Compound & Symmetry & Case & Functional & Remark & Result \\
\hline
KB3S5 & P1 & +1.2% uniaxial strain along [010] & MACE-MPA-0 (machine-learned potential) & - & frequency of the lowest Γ-point optical mode (negative values denote imaginary frequencies) 65.40 cm⁻¹ \\
bromine(I) chloride & Cmcm & +1% biaxial strain in the (100) plane & rVV10 & doubtful: it relaxed to a cell whose proportions differ from the given one's by over 8% & frequency of the lowest Γ-point optical mode (negative values denote imaginary frequencies) 45.94 cm⁻¹ \\
AuKS & Cmcm & - & GGA-PBEsol & - & frequency of the lowest Γ-point optical mode (negative values denote imaginary frequencies) 41.94 cm⁻¹ \\
Zn₃CaO₄ & R3̄m & - & GGA-PBEsol & - & frequency of the lowest Γ-point optical mode (negative values denote imaginary frequencies) 88.88 cm⁻¹; average electronic part of the relative permittivity 5.001; Tr(κL)/3 at 300 K 3.512 W m-1 K-1; 300 K lattice thermal conductivity (LTC) transverse to the c axis 3.727 W m-1 K-1; c-axis lattice thermal conductivity at 300 K 3.083 W m-1 K-1; isotropic average of the lattice thermal conductivity tensor at 300 K in the absence of isotopic disorder 3.535 W m-1 K-1 \\
ilmenite-type zinc metasilicate & R3̄ & -2.25% uniaxial strain along [1-100] & HSE06 hybrid DFT & - & frequency of the lowest Γ-point optical mode (negative values denote imaginary frequencies) 146.1 cm⁻¹ \\
NbRu2Pt & P4/mmm & +2.25% shear strain between [100] and [001] & HSE06 hybrid DFT & - & frequency of the lowest Γ-point optical mode (negative values denote imaginary frequencies) 115.1 cm⁻¹ \\
L12 ZrPt3 & Pm-3m & +0.75% biaxial strain in the (001) plane & GGA-PBEsol & - & frequency of the lowest Γ-point optical mode (negative values denote imaginary frequencies) 111.9 cm⁻¹ \\
EuAgBi & P63mc & - & GGA-PBEsol & - & frequency of the lowest Γ-point optical mode (negative values denote imaginary frequencies) 61.68 cm⁻¹ \\
La4C3 & I-43d & - & SevenNet-l3i5 (machine-learned potential) & - & frequency of the lowest Γ-point optical mode (negative values denote imaginary frequencies) 40.65 cm⁻¹ \\
Sc₂GeTe & P6₃/mmc & +1.2% uniaxial strain along [11-20] & MACE-MPA-0 (machine-learned potential) & - & frequency of the lowest Γ-point optical mode (negative values denote imaginary frequencies) 74.02 cm⁻¹ \\
Cu3Au-type InPt₃ & - & -0.8% biaxial strain in the (111) plane & GGA-PBEsol & - & frequency of the lowest Γ-point optical mode (negative values denote imaginary frequencies) 103.3 cm⁻¹ \\
PtKO₆I & P312 & -0.75% biaxial strain in the (11-20) plane & GGA-PBEsol & - & frequency of the lowest Γ-point optical mode (negative values denote imaginary frequencies) 105.9 cm⁻¹; average electronic part of the relative permittivity 4.267; directionally averaged long-wavelength refractive index 2.066 \\
InAgCu2Sn8 & I4/mmm & - & GGA-PBEsol & - & frequency of the lowest Γ-point optical mode (negative values denote imaginary frequencies) 30.53 cm⁻¹ \\
LiBa4AuC2O10 & I-42m & - & MACE-MPA-0 (machine-learned potential) & - & frequency of the lowest Γ-point optical mode (negative values denote imaginary frequencies) 18.61 cm⁻¹ \\
Al₃As₂Sb & P3m1 & - & GGA-PBEsol & - & frequency of the lowest Γ-point optical mode (negative values denote imaginary frequencies) 50.37 cm⁻¹ \\
CuAgCd & I4mm & - & HSE06 hybrid DFT & - & frequency of the lowest Γ-point optical mode (negative values denote imaginary frequencies) 108.0 cm⁻¹ \\